DFT results

[DD-RSH-CAM] monoclinic As₂Se₃, P at an interstitial site: nearest-neighbor P-Se distance (charge state +3) = 2.25 angstrom, nearest-neighbor P-Se distance (charge state +1) = 2.25 angstrom, nearest-neighbor P-Se distance (charge state -1) = 2.22 angstrom, nearest-neighbor P-Se distance (charge state -3) = 2.31 angstrom